First-principles data

| Compound | Space group | Case | Method | Result |
|---|---|---|---|---|
| KAlSTe | Pmm2 | - | r²SCAN | longest distance from K to its first shell of neighbours 3.376 Å |
| KLaSn2O6 | Amm2 | -1% biaxial strain in the (010) plane | GGA-PBE | longest distance from K to its first shell of neighbours 3.094 Å; strain normal to the (010) plane 0.713 % |
| KNbO3 | Amm2 | - | GGA-PBE | longest distance from K to its first shell of neighbours 3.062 Å |
| KNaNiF<sub>4</sub> | Fmm2, #42 | -2% biaxial strain parallel to (110) | r²SCAN | longest distance from K to its first shell of neighbours 2.851 Å; strain normal to the (110) plane 1.783 % |
| KLaTi<sub>2</sub>O<sub>6</sub> | Amm2, #38 | +1% [100] uniaxial strain | GGA-PBEsol | longest distance from K to its first shell of neighbours 2.891 Å; mean transverse strain -0.326 % |
| K2Li3GaO4 | P21/c | -0.8% biaxial strain in the (001) plane | GGA-PBE | longest distance from K to its first shell of neighbours 3.104 Å; strain normal to the (001) plane 0.543 % |